We ran r²SCAN+D3(BJ) on triclinic AlPOSe3 (space group P1) and found that its mean electronic relative permittivity is 4.771 and its long-wavelength refractive index (mean over directions) is 2.184.

We ran PET-OMat-S (machine-learned potential) on tetragonal TaRh2Ru (space group P4/mmm) and found that its energy of formation is -0.47 eV/atom.

We ran PET-OMat-S (machine-learned potential) on trigonal RbAgSnCl6 (space group P312) (lattice parameters set to CsAgSnCl6 values) and found that its lowest optical phonon at the zone centre (negative if imaginary) is 24.63 cm⁻¹.

We ran r2SCAN on NaK2I3 (space group I4/mmm) (remark: without LO-TO splitting) and found that its top optical phonon is 121 cm-1.

When orthorhombic TiSi2C3 (space group Imm2) is calculated with HSE06, the computed smallest direct gap is 1.879 eV.

We ran PBEsol on trigonal In2Te (space group P-3m1) and found that its volume is 29.6 Å³/atom.

We ran SevenNet-l3i5 (machine-learned potential) on tetragonal CaZrPt2 (space group P4/mmm) and found that its volume is 20.6 Å³/atom.

We ran PBEsol on trigonal Ta2CuCS2 (space group P3m1) (remark: without LO-TO splitting) and found that its top optical phonon is 667 cm-1.